First-principles data

HSE run on substitutional Mo on the N site (Mo_N) in freestanding monolayer h-BN (remark: such sites, shapes and spins missed their lab check) finished: shortest Mo–B bond length, charge state +1 = 1.97 Å, Bader partial charge on the Mo atom, cell charge +1 = 0.42 e, M_tot (spin only, q = 0) = 3 Bohr magnetons, shortest Mo–B bond length, charge state 0 = 2.13 Å, Bader partial charge on the Mo atom, cell charge 0 = 0.28 e, M_tot (spin only, q = -1) = 2 Bohr magnetons